Simulation summary

Within r2SCAN with semicore states, the 12 Zn atoms in In-Ga-Zn oxide (amorphous, 3:2:1 metal atomic ratio) (quenched structure 7, no defects) (remark: such values missed their lab check; a learned potential made the glass) is found to have a mean absolute ⁶⁷Zn quadrupolar coupling constant C_Q over all sites of 21.9 MHz and a mean absolute ⁶⁷Zn quadrupolar coupling constant C_Q over the 10 sites coordinated by 4 O atoms of 22.3 MHz. Within LAK on r2SCAN geometries, the 48 Zn atoms in amorphous Ga-Zn-O with Ga:Zn = 1:2 (quenched structure 4, no defects) (remark: such values missed their lab check; a learned potential made the glass) is found to have a mean absolute ⁶⁷Zn quadrupolar coupling constant C_Q over all sites of 26.3 MHz, a mean absolute ⁶⁷Zn quadrupolar coupling constant C_Q over the 4 sites coordinated by 3 O atoms of 52.0 MHz, a mean absolute ⁶⁷Zn quadrupolar coupling constant C_Q over the 36 sites coordinated by 4 O atoms of 24.3 MHz and a mean absolute ⁶⁷Zn quadrupolar coupling constant C_Q over the 8 sites coordinated by 5 O atoms of 22.3 MHz. Within LAK on r2SCAN geometries, the 48 Zn atoms in In-Ga-Zn oxide (amorphous, 1:1:4 metal atomic ratio) (quenched structure 5, no defects) (remark: such values missed their lab check; a learned potential made the glass) is found to have a mean absolute ⁶⁷Zn quadrupolar coupling constant C_Q over all sites of 22.7 MHz, a mean absolute ⁶⁷Zn quadrupolar coupling constant C_Q over the 39 sites coordinated by 4 O atoms of 21.9 MHz and a mean absolute ⁶⁷Zn quadrupolar coupling constant C_Q over the 8 sites coordinated by 5 O atoms of 22.1 MHz. Within LAK on r2SCAN geometries, the 36 Zn atoms in amorphous In-Ga-Zn oxide (In:Ga:Zn = 2:1:3) (defect-free, quenched sample 3) (remark: such values missed their lab check; a learned potential made the glass) is found to have a mean absolute ⁶⁷Zn quadrupolar coupling constant C_Q over all sites of 23.2 MHz and a mean absolute ⁶⁷Zn quadrupolar coupling constant C_Q over the 31 sites coordinated by 4 O atoms of 21.8 MHz.